| formula | symmetry | case | theory | remark | maximum zone-center phonon frequency (no LO-TO splitting) [cm-1] |
|---|---|---|---|---|---|
| Sc2ZnGeO6 | R3 | +5.4% shear strain between [11-20] and [1-100] | r²SCAN | without LO-TO splitting | 674 |